We ran harmonic transition-state theory on optB88-vdW//rev-vdW-DF2 on the reaction Ir(CH3CH(CH2)CH3)(CO)3* → Ir(CH3C(CH2)CH3)(CO)3* + H* on Al/Ir-terminated IrAl(110) (remark: the same calculation in rev-vdW-DF2 missed its lab check on barriers; further bonds break past the saddle) and found that its log10 of the forward rate constant in s⁻¹ at 200 °C is 7.6, its log10 of the forward rate constant in s⁻¹ at 300 °C is 8.6, its log10 of the forward rate constant in s⁻¹ at 400 °C is 9.3 and its common logarithm of the rate constant of the back reaction in s⁻¹ per site, at 300 °C and unit coverages is 5.6.
We ran harmonic transition-state theory on rev-vdW-DF2 on the reaction SiFN(CH3)2* → SiN(CH3)2* + F* on Si-terminated tetragonal MoSi2(112) (remark: this method missed its lab check on barriers; the surface itself rearranges) and found that its log10 of the forward rate constant in s⁻¹ at 200 °C is 3.9, its log10 of the forward rate constant in s⁻¹ at 300 °C is 5.7 and its log10 of the forward rate constant in s⁻¹ at 400 °C is 6.9.
We ran harmonic transition-state theory on optB88-vdW//rev-vdW-DF2 on the reaction Al(N(CH3)2)2(Cp)* → Al(N(CH3)2)2* + (Cp)* on Al/Rh-terminated RhAl(110) (remark: the same calculation in rev-vdW-DF2 missed its lab check on barriers; an earlier saddle may be higher) and found that its log10 of the forward rate constant in s⁻¹ at 200 °C is 13.0, its log10 of the forward rate constant in s⁻¹ at 300 °C is 13.1, its log10 of the forward rate constant in s⁻¹ at 400 °C is 13.1, its common logarithm of the rate constant of the back reaction in s⁻¹ per site, at 300 °C and unit coverages is 5.0 and its log10 of the reaction probability per incident gas molecule at 300 °C is 0.0.
We ran harmonic transition-state theory on optB88-vdW//rev-vdW-DF2 on the reaction CHCHC* → CCHC* + H* on Si-terminated TiSi(210) (axes b < c < a) (remark: the same calculation in rev-vdW-DF2 missed its lab check on barriers) and found that its log10 of the forward rate constant in s⁻¹ at 200 °C is 2.0, its log10 of the forward rate constant in s⁻¹ at 300 °C is 4.0, its log10 of the forward rate constant in s⁻¹ at 400 °C is 5.4 and its common logarithm of the rate constant of the back reaction in s⁻¹ per site, at 300 °C and unit coverages is 7.5.
When the reaction RhO(EtCp)* → Rh(EtCp)* + O* on Rh(211) is calculated with harmonic transition-state theory on RPBE//rev-vdW-DF2 (remark: a bond is so stretched that an adsorbate may be little more than its pieces; the barrier may be far too high, as the path may not begin at the reactant's lowest pose), the log10 of the forward rate constant in s⁻¹ at 200 °C is 7.2, the log10 of the forward rate constant in s⁻¹ at 300 °C is 8.2 and the log10 of the forward rate constant in s⁻¹ at 400 °C is 8.9.
We ran harmonic transition-state theory on r2SCAN+rVV10//rev-vdW-DF2 on the reaction Ir(EtCp)(chd)* → Ir(EtCp)* + chd* on Ir(111) precovered with 1.2 (EtCp) per nm² (1.61 nm² cell, chd: 1,3-cyclohexadiene) (remark: the same calculation in rev-vdW-DF2 missed its lab check on clean surfaces' barriers; may be too fast, as any rise to the separated fragments isn't counted) and found that its log10 of the forward rate constant in s⁻¹ at 200 °C is -18.5, its log10 of the forward rate constant in s⁻¹ at 300 °C is -13.3, its log10 of the forward rate constant in s⁻¹ at 400 °C is -9.6 and its log10 of the reactive sticking coefficient at 300 °C, neglecting site blocking by the layer is -19.5.
When the reaction Ru(acac)2(CO)2* → Ru(acac)2(CO)* + CO* on Ru(0001) (acac: acetylacetonate) is calculated with harmonic transition-state theory on r2SCAN+rVV10//rev-vdW-DF2 (remark: the same calculation in rev-vdW-DF2 missed its lab check on barriers), the log10 of the forward rate constant in s⁻¹ at 200 °C is 9.8, the log10 of the forward rate constant in s⁻¹ at 300 °C is 10.4, the log10 of the forward rate constant in s⁻¹ at 400 °C is 10.8, the common logarithm of the rate constant of the back reaction in s⁻¹ per site, at 300 °C and unit coverages is -4.0 and the log10 of the reaction probability per incident gas molecule at 300 °C is 0.0.
We ran harmonic transition-state theory on optB88-vdW//rev-vdW-DF2 on the reaction cyclo[C(CH2CH3)CH2CHCHCHCH]* → PhEt* + H* on Mo(111) (PhEt: ethylbenzene) (remark: the same calculation in rev-vdW-DF2 missed its lab check on barriers) and found that its log10 of the forward rate constant in s⁻¹ at 200 °C is 10.1, its log10 of the forward rate constant in s⁻¹ at 300 °C is 10.6, its log10 of the forward rate constant in s⁻¹ at 400 °C is 11.0 and its common logarithm of the rate constant of the back reaction in s⁻¹ per site, at 300 °C and unit coverages is 5.1.